[r2SCAN] CuZn8 in I4/mmm: real part of the dielectric function at 633 nm = -37, imaginary relative permittivity (2nk) at 633 nm = 12
[r2SCAN] Ti3WN4 in Pm-3m: real part of the dielectric function at 633 nm = -17, imaginary relative permittivity (2nk) at 633 nm = 4.1
[r2SCAN] europium iridium aluminum silicide (EuIrAl4Si2) in P4/mmm: real part of the dielectric function at 633 nm = 4.2, imaginary relative permittivity (2nk) at 633 nm = 19
[r2SCAN] lanthanum ruthenium silicide (La5RuSi2) in Pbam: real part of the dielectric function at 633 nm = 2.4, imaginary relative permittivity (2nk) at 633 nm = 20
[r2SCAN] yttrium rhodium germanide (Y3Rh4Ge4) in Immm: real part of the dielectric function at 633 nm = -4.4, imaginary relative permittivity (2nk) at 633 nm = 15
[r2SCAN] PdCuGa in C2/m: real part of the dielectric function at 633 nm = -6.0, imaginary relative permittivity (2nk) at 633 nm = 12
[r2SCAN] intermetallic Ca2CuIn3 in Cm: real part of the dielectric function at 633 nm = -4.9, imaginary relative permittivity (2nk) at 633 nm = 24
[r2SCAN] yttrium copper aluminum silicide (YCu2AlSi) in I4mm: real part of the dielectric function at 633 nm = -0.72, imaginary relative permittivity (2nk) at 633 nm = 12
[r2SCAN] BOTi3 in Cmcm: real part of the dielectric function at 633 nm = 1.7, imaginary relative permittivity (2nk) at 633 nm = 18
[r2SCAN] intermetallic VWCrMn in F-43m: real part of the dielectric function at 633 nm = 14, imaginary relative permittivity (2nk) at 633 nm = 36
[r2SCAN] Y2RuRhAl in Imm2: real part of the dielectric function at 633 nm = 2.4, imaginary relative permittivity (2nk) at 633 nm = 16
[r2SCAN] TaCoGe in Pnma: real part of the dielectric function at 633 nm = 6.6, imaginary relative permittivity (2nk) at 633 nm = 24